Computed values

compound	symmetry	case	functional	remark	result	measured
HoAs	Fm-3m	+3% biaxial strain in the (110) plane, other dimensions held	DFT (PBE)	not the ground state; doubtful	near-Fermi-level density of states (DOS, window half-width ≈ 0.2 eV) 8.611 states/eV per atom; spin polarisation in the vicinity of the Fermi level -97.21 %	-
hexagonal GST-147	-	ε_biax = +2.4% in the (0001) plane, all other strains zero	HSE03	-	theoretical electronic band gap 0.45 eV	GeSb4Te7 (amorphous): optical gap = 0.5 eV (film, optical transmission)